trigonal Mg₂VO₃ (space group No. 164), transition: Néel
functional: HSE06 fit to orders
θCW (HSE06, fit to magnetic configurations): -1640 K

C15 LaNi2 (space group Fd-3m)
functional: r2SCAN
DFT-r2SCAN adsorption energy of atomic sulfur: -3.44 eV

Sc2BC2 (space group I4/mmm)
functional: r2SCAN
magnetic moment per atom: 0.0 Bohr magnetons per atom

monoclinic In₃₁ZrTe₁₆S₃₂ (space group No. 8), (20-1)-oriented surface
functional: r2SCAN+rVV10
surface energy: 0.5 J m⁻²